1. HfIrGe [P-6m2, hexagonal]: MACE-MPA-0 (machine-learned potential) formation energy from the elements -0.78 eV/atom
2. WMoRuCu [Pmm2]: MACE-MPA-0 (machine-learned potential) formation energy from the elements 0.17 eV/atom
3. Ti4GaSi [I422, tetragonal]: HSE formation energy from the elements -0.54 eV/atom
4. In2Ga3N3As2 [R3m, rhombohedral]: r²SCAN formation energy from the elements -0.08 eV/atom